crystal & symmetry & system & method & me* [m_e] \\
\hline
CuLiIBr & R3m, No. 160 & - & GGA-PBEsol & 0.23 \\
Al₃Ga₂InP₆ & Cm, No. 8 & -0.8% [001] uniaxial strain & GGA-PBEsol & 0.35 \\